Calculated properties

Task: estimate the optB86b-vdW result for a bilayer of α-In2Se3 (fourfold side up) on α-In2Se3 (fourfold side down) in AbBcA AcBbA stacking (with +4% biaxial strain applied, stacking notation starts at the bottom, capitals mark anions) (remark: not checked against measurements; rough, as the gap is nearly or fully closed; sensitive to the choice of valence shells).
Answer: total energy relative to the AbBcA BaCcB stacking 144.16 meV per unit cell and interlayer distance between facing atomic planes 3.791 angstrom